First-principles data

DD-RSH-CAM gives Se substituting for As in SrBa$_2$As$_4$ (Fdd2, No. 43) (site 16b at 0.09 0.33 1.0) a (+/0) defect level above the top of the valence band of 0.61 eV, a (+/0) defect level below the bottom of the conduction band of 0.65 eV, a (0/−) defect level above the top of the valence band of 0.83 eV and a (0/−) defect level below the bottom of the conduction band of 0.43 eV.
HSE06 predicts that Mo vacancy in Mg2Mo3O8 (P63mc) has a (2+/+) defect level above the top of the valence band of 0.73 eV, a (2+/+) defect level below the bottom of the conduction band of 2.25 eV, a (+/0) defect level above the top of the valence band of 1.12 eV, a (+/0) defect level below the bottom of the conduction band of 1.86 eV, a (0/−) defect level above the top of the valence band of 1.75 eV and a (0/−) defect level below the bottom of the conduction band of 1.23 eV.
DD-RSH-CAM predicts that a vacant O site in PdGeO$_4$ (C2/m, No. 12) (site 4i at 0.11 0 0.38) (remark: further charges may be stable) has a (2+/+) defect level above the top of the valence band of 0.53 eV, a (2+/+) defect level below the bottom of the conduction band of 3.55 eV, a (+/0) defect level above the top of the valence band of 2.45 eV and a (+/0) defect level below the bottom of the conduction band of 1.63 eV.
HSE06 gives a N antisite on the Ga site in Ga$_3$InN$_4$ (Cm, No. 8) (site 2a at 0.5 0 0.5) (remark: further charges may be stable) a (2+/+) defect level above the top of the valence band of 0.70 eV, a (2+/+) defect level below the bottom of the conduction band of 1.48 eV, a (+/0) defect level above the top of the valence band of 1.49 eV and a (+/0) defect level below the bottom of the conduction band of 0.69 eV.